Simulation summary

| crystal | space group | system | method | result | observed |
|---|---|---|---|---|---|
| Si3CGe2 | P3m1, #156 | Sb-for-Si substitution (site 5 of 6), 5.56% Sb-doped | r²SCAN | cell length a 3.666 Å; unit cell dimension c 18.34 Å; average nearest-neighbor distance at the 4-coordinate dopant site 2.644 Å; ΔV_atom/V_atom 1.902 % | - |
| cubic ruthenium diselenide | - | - | GGA-PBEsol | cell length a 5.917 Å; ρ 8.305 g/cc; avg. NN distance r_NN 2.460 Å; avg. distance from Ru to its 6 NNs 2.460 Å | a = 5.933 Å (pyrite), density = 8.25 g/cm³ (pyrite) |
| Sn2S3Se | P3m1, #156 | - | PBE+D3(BJ) | cell length a 3.708 Å; unit cell dimension c 11.78 Å | - |
| pre-perovskite lead titanate | - | In-for-Pb substitution, 1 in every 8 substituted | GGA-PBE | cell length a 12.68 Å; unit cell dimension c 3.783 Å; average nearest-neighbor distance at the 5-coordinate dopant site 2.341 Å; ΔV_atom/V_atom -0.606 % | - |